DFT results

- chromium diboride (01-12) surface in R-3m, #166: r²SCAN vacuum work function 4.2 eV; vs experimental value: CrB2 (P6/mmm): work function 3.18 eV (extrapolated to 0 K from linear high-temperature dependence)
- HfSnO4 in P21/c: r²SCAN LTC in the direction of easiest heat flow at room temperature from the phonon Boltzmann equation at the r2SCAN level 12.39 W/m-K
- Mg3Pt4In8 in Pm-3m: r2SCAN+rVV10 theoretical band gap 0.0 eV
- As2 Ga2 Mg1 Se4 in R-3m, #166: r2SCAN with spin-orbit coupling signed inversion gap at the r2SCAN level (positive if normal, negative if inverted) 0.27 eV